Computed values

With rev-vdW-DF2, we obtain for the band of the bend of GeH bonded to B, Ge and two Si (2 modes per cell) at the reacting site after the step BH3(g) + H* → BH2* + H2(g) (at a surface Ge atom next to Ge) on Si(001)(2×1)-H (slab model with a cell area of 2.4 nm²) (remark: the product may have lower forms) an intensity-weighted harmonic frequency ΣI_iω_i/ΣI_i of 524 cm^-1.